A Ge-on-Al substitution adjacent to a Hf-on-Al substitution in AlN (charge -1, spin 1/2, about Cs symmetry, nucleus: Al with 4 N at 1.87 to 1.90 Å, 3.01 Å from the atom with the most spin, mean of 2 alike) was studied in hybrid DFT (HSE06) (remark: the isotropic part lacks core polarization), where its principal ²⁷Al hyperfine value (smallest in size) equals 3.33 MHz, its principal ²⁷Al hyperfine value (middle in size) equals 3.59 MHz and its principal ²⁷Al hyperfine value (largest in size) equals 7.11 MHz.

Within hybrid DFT (HSE06), a Mg-on-Al substitution adjacent to an Y-on-Al substitution in alpha-Al$_2$O$_3$ (R$\bar{3}$c) (charge 0, spin 1/2, about C1 symmetry, nucleus: Al with 6 O at 1.85 to 1.98 Å, 1.87 Å from the atom with the most spin) (remark: the isotropic part lacks core polarization) is found to have a principal ²⁷Al hyperfine value (smallest in size) of -14.2 MHz, a principal ²⁷Al hyperfine value (middle in size) of -16.4 MHz and a principal ²⁷Al hyperfine value (largest in size) of -17.1 MHz.